Computed values

Calculations on Si,Ti co-doped antipolar orthorhombic Pbca HfO2 with 6.25% Si and 6.25% Ti on the cation sites (fully relaxed Hf28Si2Ti2O64 supercell, one special quasi-random structure) with HSE06 on r2SCAN+rVV10 geometries (remark: not checked against measurements; the polar phase is strongly distorted) yield an energy relative to the polar o-phase (Pca2_1) of 45.5 meV per formula unit.

With HSE06 on r2SCAN+rVV10 geometries, we obtain for HfO2:Sc,H (P21/c monoclinic) with 3.12% cation-site Sc and 1.56% anion-site H (fully relaxed Hf31ScO63H supercell, one special quasi-random structure) (remark: not checked against measurements) an energy relative to the polar o-phase (Pca2_1) of -71.6 meV per formula unit.

With r2SCAN, we obtain for Ca-Nb co-doped m-ZrO2 (P21/c), 6.25 cat% Ca and 12.5 cat% Nb (fully relaxed Zr26Nb4Ca2O64 supercell, one special quasi-random structure) (remark: not checked against measurements) an energy relative to the polar o-phase (Pca2_1) of -61.1 meV per formula unit.

With r2SCAN, we obtain for Pr-doped m-ZrO2 (P21/c), 6.25 cat% Pr, with 1.56% compensating O vacancies (fully relaxed Zr30Pr2O63 supercell, one special quasi-random structure) (remark: not checked against measurements) an energy relative to the polar o-phase (Pca2_1) of -26.7 meV per formula unit.